Computed values

Formula  System  Theory  Remark  Result
(101) face of low cristobalite (SiO2), starting from 4.9 F nm⁻², following replacement of 1.8 O nm⁻² at a ratio of 2 F per O  reaction O(surface) + 2 HF(g) → 2 F(surface) + H2O(g), 1.63 nm² cell  RPBE//r2SCAN+rVV10  not checked against measurements  average reaction energy from zero to this coverage -0.50 eV; ΔEr averaged over the coverage interval starting at 1.2 nm⁻² and ending at this coverage -0.17 eV
an O vacancy with added NH near the interface of amorphous Al2O3 on amorphous In3GaZn2O8  0.4 Å into the amorphous Al2O3 from interface 1  HISS  one site in one model; a lower structure may be missing; not checked against measurements  defect passivation energy versus isolated N2 and H2 molecules, negative if exothermic, EF at mid-gap of amorphous In3GaZn2O8 2.84 eV; NH3 passivation energy with H2 as by-product, negative when exothermic, Fermi level mid-gap in amorphous In3GaZn2O8 4.06 eV
hydroxylated m-ZrO2(-111) slab with 4.5 bridge-bonded OH per nm² of surface  C atom (bonded to 3 H and Si; one of 6 alike) of intact adsorbed SiMe3(NHSiMe3), coverage 0.75 per nm²  r2SCAN ΔSCF on r2SCAN+rVV10 geometries  not checked against measurements; a bond of the surface opens  core-level C 1s binding-energy shift (relative to C bonded to 3 H and Si in gaseous SiMe3(NHSiMe3)) -0.41 eV; initial-state part of the C 1s shift (relative to C bonded to 3 H and Si in gaseous SiMe3(NHSiMe3)) 0.50 eV; final-state (screening) part of the C 1s shift (relative to C bonded to 3 H and Si in gaseous SiMe3(NHSiMe3)) -0.91 eV
the gas-phase reaction Nb(O)Et3 → Nb(O)Et2 + Et  -  CCSD(T)//PBE0-D3(BJ)  not checked against measurements  BDE_298 261.0 kJ/mol